First-principles data

When LuNi2Al5 (Immm) is calculated with PBEsol, the V/N is 16 Å³ per atom. When Cr3Ge (Pm-3n) (+0.5% [111] uniaxial strain) is calculated with AM05, the V/N is 12 Å³ per atom.